Simulation summary

CN3Nb2V2 (Cmmm) by r²SCAN => density of states N(E) averaged over approximately EF ± 0.2 eV 0.547 states/eV per atom
Al6Ni3Rh2Ru (Pmm2) by SevenNet-0 (machine-learned potential) => bulk modulus B0 170 GPa